DFT results

tetragonal Ga2AsP(100) [zincblende (110)] on an orthorhombic bismuth sulfide (100) substrate; r2SCAN+rVV10 with HSE06 band edges; valence band step from the substrate to the film: 1.34 eV
Mo3Sc on amorphous SiO2; r2SCAN with HSE06 band edges (remark: a learned potential made the glass; doubtful); EF − Ev at the interface: 5.574 eV